DFT results

According to vdW-DF2, HfCp(NMe2)3 adsorbed on bare Mo(110) (coverage 0.89 per nm², intact) has a closest bonding distance of adsorbate N to surface Mo of 2.38 Å.
At the vdW-DF2 level, SiMe3(NMe2) adsorbed on bare β-Mo2N(001) (coverage 0.69 per nm², intact) (remark: the surface is metastable, as it has a lower form) shows a closest bonding distance of adsorbate N to surface Mo of 2.63 Å.